DFT results

With RPBE on r²SCAN geometries, we obtain for Fe diffusion by exchange with a vacancy in Si3Ti5 [P63/mcm, No. 193] (substitutional on the Ti site, paired with V_Ti) (remark: the same calculation in r2SCAN missed its lab check; a lower path may be missing) a diffusion activation energy at constant vacancy concentration of 2.50 eV.